With ωB97M-V/SMD//B3LYP-D4 with no outer waters, we obtain for [Pt(H2O)4]2+ in water (singlet with a square-planar ligand arrangement) an IAO partial charge of Pt of 0.98 e, a mean net charge per inner-sphere water molecule in the intrinsic atomic orbital basis of 0.25 e and a partial charge on the most positive H atom from intrinsic atomic orbital analysis of 0.460 e.
With detailed balance with unit sticking on r²SCAN+rVV10//rev-vdW-DF2, we obtain for SiClI3(ads) on HfSi(210) (Si-term., b < c < a) (remark: the same calculation in rev-vdW-DF2 missed its lab check on binding energies; an adsorbate has partly split; a pose with a barely broken bond is lower; some starts fell apart, so it may be short-lived) a log10 of the rate constant for desorption in s⁻¹ at 200 °C of -12.9, a log10 of the rate constant for desorption in s⁻¹ at 300 °C of -7.8 and a log10 of the rate constant for desorption in s⁻¹ at 400 °C of -4.2.
With RPBE//r²SCAN+rVV10, we obtain for the ligand transfer F* + AlCl(CH3)2 → Cl* + AlF(CH3)2, which hands Cl to a top Al atom (originally bonded to 3 O and 3 F; already with 2 Cl in place of as many F) on F-terminated α-Al2O3(0001) (15.3 F/nm²) (1.37 nm² slab cell) (remark: not checked against measurements; a surface atom is also pulled from its site) a ΔE_rxn (separated reactants → adsorbed products, before desorption) of -0.52 eV.
Calculations on RuO4 adsorbed on a full inhibitor layer of methanethiol (bound by MeSH → CH3S* + ½ H2; 6.1 per nm²), less one molecule per cell, on bare Cu(111) (1.48 nm² cell, gas at 10 Pa) with transition-state theory on r²SCAN+rVV10 (remark: not checked against measurements; the inhibitors move aside, over an unknown barrier; with estimated vibrations) yield a log10 θeq of the intact molecule at 250 °C, neglecting reactions of 0.0.
Calculations on I-substituted ZnO (P63mc, O-site dopant fraction 2.78%, dopant concentration 1.2×10²¹ cm⁻³) (neutral dopants arranged periodically, cell fixed to the undoped r2SCAN cell) with DFT (r2SCAN) (remark: the same calculation in HSE06 missed its lab check) yield an optical effective mass change with SOC relative to the value without SOC (undoped host, rigid bands, equal electron count) of 0.0 %.
Calculations on an O atom (neighbours Ga at 1.89 Å (which has 4 O), Ga at 1.91 Å (4 O), Ga at 1.96 Å (5 O); 2.47 Å from the defect) at an O vacancy (charge +2; the missing O was bonded to 3 Ga; nearest metals Ga at 2.2 Å, Ga at 2.2 Å, Ga at 2.8 Å, Ga at 3.3 Å and Zn at 3.4 Å) in amorphous GaZnO_x (Ga/Zn = 2/1) with DFT (r2SCAN) (remark: not checked against measurements; a learned potential made the glass; includes a lasting rearrangement of the glass; without the cell's charged background, about 0.2 eV higher per unit of positive charge; with the core hole its sign may differ) yield an initial-state oxygen 1s core-electron binding energy minus its mean value in the film without defects of 0.22 eV and an initial-state ΔBE(O 1s) vs. the same atom without the defect of 0.75 eV.
With r²SCAN with HSE06 band edges, we obtain for Ca(Ga) in wurtzite GaN (space group P6_3mc) (remark: a further charge may be stable; this method missed its lab check) a most positive stable charge of 0.00 e and a lowest stable charge state q of -1 e.
Calculations on an H atom (neighbours Ga at 1.66 Å (which has 3 O), Zn at 1.70 Å (3 O); nearest O at 2.67 and 2.81 Å) at an O vacancy holding one H (charge 0; as H on metal; the missing O was bonded to 1 Ga and 2 Zn; nearest metals Ga at 1.8 Å, Zn at 2.1 Å, Zn at 2.7 Å, Zn at 2.8 Å and Zn at 3.7 Å) in amorphous InGaZnO_x (In/Ga/Zn molar ratio 1/1/2) with DFT (r2SCAN) (remark: a learned potential made the glass; it may ionize in a larger cell; this form is never the stable one in HSE06) yield a s-projected atomic spin population (PAW sphere) of 0.004 electrons.
Calculations on the reaction P-O + H2O → P-OH + H-O of one molecule with one P-O bond in phosphosilicate glass with one P to eight Si (modelled as Si32P4O74) (at one 1.54 Å bond picked as typical, with the attacked P bonded to 4 O, and the leaving O to 1 P and 1 Si at an angle of 157° to the bond) with r²SCAN+rVV10 (remark: barely checked against measurements; the glass is a bond-switching model; probably about 0.2 eV too low, to judge by coupled cluster on molecules; the highest of 2 saddles; the H passes by way of another atom; a higher saddle may lie on the way) yield a ΔE‡ (relative to the separated gas molecule and glass) of 1.28 eV.
With rev-vdW-DF2//r²SCAN+rVV10, we obtain for the etch step (*Ge)2(*GeH)GeH + HBr(g) → (*Ge)2(*GeH)GeBr + H2(g) (HBr replacing H) on Ge(100)-(2×1), with one H on each dimer atom (1.28 nm² cell) (remark: not checked against measurements) a binding energy of the reactant to the surface (negative if bound) of -0.21 eV, a reaction energy from separated reactants to separated products of -0.94 eV, a ΔE (separated reactants → adsorbed products) of -0.98 eV and a desorption energy of the gas-phase product of 0.04 eV.
With PBEsol ΔSCF on r²SCAN geometries, we obtain for a N(S)-H(i) pair in molybdenite (MoS2) (space group P6_3/mmc) (2H polytype, at the measured lattice, charge 0, atom: N with 1 H at 1.02 Å and 3 Mo at 2.09 Å, part of the defect) (remark: such values missed their lab check) a N 1s XPS chemical shift vs. N on the S site (q = -1) of 1.65 eV.
With r²SCAN+rVV10//rev-vdW-DF2, we obtain for CH2CHCH2-covered Si-terminated PtSi(011) (cell axes b < a < c) (slab cell with a surface area of 1.58 nm²) (remark: not checked against measurements) an integral formation energy per adsorbate at 6.3 nm⁻², CH4(g)/H2(g) references of 2.75 eV.
Calculations on an inhibitor layer of pentanenitrile (bound by BuCN + H* → C5H10N*) on a-HfO2 slab with 6.7 surface OH per nm² (1.19 nm² supercell, coverage of 0.8 molecules/nm²) with r²SCAN+rVV10 (remark: one patch of a glass that a learned potential made; this layer may not form) yield an average carbon–hafnium distance for the bonds that attach the adsorbate to the surface of 2.70 angstrom, an average carbon–oxygen distance for the bonds that attach the adsorbate to the surface of 1.29 angstrom, an average nitrogen–hafnium distance for the bonds that attach the adsorbate to the surface of 2.28 angstrom, a mean Bader (QTAIM) charge of a molecule's largest adsorbed fragment of 0.55 e and a supercell dipole moment change from the uninhibited surface, positive when the positive end points to the vacuum of 0.23 e Å.
Calculations on a Ga atom (bonded to 5 O; 2.50 Å from the defect) at interstitial H (charge -1; as a hydroxyl; nearest metals Ga at 2.5 Å, Ga at 2.6 Å, Ga at 2.6 Å, Ga at 2.7 Å and Ga at 2.8 Å) in amorphous GaZnO_x (Ga/Zn = 5/1) with DFT (r2SCAN) (remark: not checked against measurements; a learned potential made the glass; metals trap two of the electrons, and in HSE06 such forms are almost never as stable as charge +1; without the cell's charged background, about 0.2 eV higher per unit of positive charge; with the core hole its sign may differ) yield an initial-state gallium 1s core-electron binding energy minus its mean value in the film without defects of -0.02 eV and an initial-state ΔBE(Ga 1s) vs. the same atom without the defect of 0.01 eV.
With B3LYP-D4/C-PCM, we obtain for the first intermediate along the Si–N bond-breaking pathway for Si(NH2)2(OH)-NHSiH3 (SiN_x cluster model) + H3PO4 in water (3 further explicit waters, etchant at 1 mol/L, associative path; at this point: adduct) a Si–N(leaving group) distance of 1.731 angstrom.
With r²SCAN+rVV10, we obtain for the band of the skeletal bend at B bonded to two F and Ru (mixed with the skeletal bend at Ru bonded to B and 9 Ru; the lower in wavenumber of 2 such; one mode per cell) at the reacting site before the step F* + BF2* → BF3 (earlier: BF3 dissociates at its bond to F) on Ru(0001) (clean) (1.0 nm² per periodic cell) (remark: not checked against measurements) an out-of-plane IR intensity per cell of 0.0 km/mol.
Calculations on the reaction O-H* + Mo(cht)(CO)3 → O-Mo(CO)3(cht·H)* (Mo(cht)(CO)3 = tricarbonyl(cycloheptatriene)molybdenum) at a full inhibitor layer of trimethoxy(propyl)silane (bound by Si(nPr)(OMe)3 + H* → SiC5H13O2* + CH4O; 2.8 per nm²), less one molecule per cell, on a-SiO2 slab with 4.1 surface OH per nm² (in-plane cell area 1.45 nm²) with rev-vdW-DF2//r²SCAN+rVV10 (remark: not checked against measurements; one patch of a glass that a learned potential made; the slab has a lower form) yield a reaction energy to the adsorbed products, relative to the separated reactants of -0.18 eV.
With r²SCAN+rVV10, we obtain for the reaction OH* + aniline → NHPh* + H2O (surface group's replacement) on hydroxylated bixbyite In2O3(111), with 3.4 bridging OH per nm² (1.78 nm² cell) (remark: not checked against measurements; a higher saddle may lie on the way; the product isn't quite the equation's) a forward reaction barrier from the adsorbed state of 0.81 eV, an ETS relative to separated reactants of -0.85 eV, a ΔE‡_rev (adsorbed products) of 0.03 eV and an overall energy barrier including desorption (largest rise from any state to a later one) of 2.06 eV.
Calculations on the reaction Ti(N(CH3)2)2(C2H5)Cl* → Ti(N(CH3)2)2Cl* + C2H5* on Al-terminated γ-TiAl(110) with rev-vdW-DF2 yield a breaking Ti-C bond distance at the TS of 3.84 angstrom, a ν_imag of the transition state (magnitude, slab frozen) of 68 cm^-1, a total net Bader charge of the adsorbed species in the TS geometry of -1.93 e and a ZPVE correction to the forward barrier height of -0.08 eV.
Calculations on La-doped wurtzite AlN with La on 33.3% of cation sites ((0001) layer biaxially strained by 0%, one Al32La16N48 quasirandom cell, no configurational averaging) with DFT (r2SCAN) (remark: the same calculation in r2SCAN+rVV10 missed its lab check) yield a basal-plane high-frequency permittivity ε∞,11, 3 ∥ c of 5.97 and an ε∞ (E ∥ c) of 5.95.
With scalar-relativistic MP2, we obtain for a single gas-phase pair of neutral V and Co atoms (lowest electronic state found, head-on collision, vs. center-of-mass energy) (remark: not checked against measurements; less sure, as one determinant describes the pair poorly; far from CCSD(T), as second order isn't enough) an internuclear separation at closest approach for E = 1 eV of 1.308 angstrom and an internuclear separation at closest approach for E = 3 eV of 1.277 angstrom.
With ωB97M-V/SMD//B3LYP-D4, we obtain for the first transition state in the aqueous cleavage of the Ga-P bond of Ga(OH)2(H2O)-PH2 (a cluster model of GaP) by HF (2 further explicit waters, etchant at 1 mol/L, a path on which the metal first binds the new group; at this point: Ga-F forms, Ga-O breaks and 2 H transfers) a WBI(Ga–P_leaving) of 0.94, a charge of the central Ga in Knizia's intrinsic atomic orbital scheme of 1.08 e, a net atomic charge of the leaving P from IAO population analysis of -0.21 e and a WBI of the forming Ga–F bond of 0.19.
Calculations on the gas-phase silylation Ni(CH2CHCH2)Cp + SiH2Cl2 → Ni(SiHCl2)Cp + CH3CHCH2 with ωB97X-D3(BJ) yield a H-C distance (new bond, second product) of 1.10 angstrom and a Mayer bond order of the new H-C bond in the second product of 0.96.
Calculations on the gas-phase reaction CoCp(CO)(PH3) → CoCp(CO) + PH3 with PBE0-D3(BJ) (remark: this method missed its lab check) yield a bond dissociation enthalpy at 298 K of 83.8 kJ/mol and a molar reaction entropy Δ_rS_m at 298 K and 1 bar of 169 J/(mol K).